Simulation summary

With PBEsol, we obtain for VNbO₄ (space group Cmmm) (uniaxial strain ε = -3% along [100]) a lattice constant a of 6.371 Å, a lattice constant b of 6.623 Å, a lattice constant c of 3.017 Å, a density of 5.422 g/cm³, a mean distance to the nearest neighbour of 1.959 Å and a shortest distance from O to its first shell of neighbours of 1.946 Å.
With PBEsol, we obtain for TiZrO₄ (space group Cmmm) (keeping the HfZrO₄ lattice) a lowest optical phonon at the zone centre (negative if imaginary) of -288.2 cm⁻¹.
Calculations on a two-dimensional (2D) nanosheet of Bi₂SbAsSe₃Te₃ (both in-plane lattice constants changed by -2%) with PBE (remark: doubtful) yield an ionization energy of 5.28 eV.
With LDA, we obtain for Ga₂Al₃As₅ (space group R3m) a hole mass (harmonic mean over directions) of 0.164 m_e, a shear modulus (Hill average) of 42.61 GPa, a Young's modulus (Hill average) of 107.5 GPa, an elastic constant C11 of 140.0 GPa and an elastic constant C12 of 46.88 GPa.
With LDA, we obtain for BaAlSiH (space group P3m1) (remark: doubtful) a hole mass (harmonic mean over directions) of 0.551 m_e.
With r2SCAN, we obtain for W₃CrN₄ (space group C2/m) (at 10 gigapascals) a density of states within about 0.4 eV of the Fermi level of 0.359 states/eV per atom and a largest spin moment on one atom of 2.050 μB.
Calculations on SnSiO4 (space group P-421m) (on the lattice of SnGeO4) with GLLB-SC yield a calculated smallest direct gap of 2.842 eV.
Calculations on TiMoCN (space group Cm) (-3.6% biaxial strain in the (001) plane, other dimensions held) with LDA yield a density of states within about 0.4 eV of the Fermi level of 0.355 states/eV per atom, an energy relative to the unstrained cell of 62.51 meV/atom and a mean in-plane stress, positive in tension of -28.74 GPa.
Calculations on Ta₂WPtSi₄ (space group Pm) (uniaxial strain ε = -1.5% along [010]) with PBE yield a volume of 15.2 Å³/atom.
With LDA, we obtain for Mg2GaAl3O8 (space group C2/m) (-0.8% biaxial strain in the (100) plane) (remark: doubtful) a hole mass (harmonic mean over directions) of 1.712 m_e.
When Sr3P2O8 (R-3m) is measured, the formation enthalpy is -987.3 kcal/mol, or -3.293 eV/atom (298 K). With PBEsol, we obtain for alpha-Sr₃P₂O₈ an energy of formation of -2.99 eV/atom.
With SevenNet-l3i5 (machine-learned potential), we obtain for Hf₈Al₄CN₃ (space group P3̄m1) an energy of formation of -1.02 eV/atom.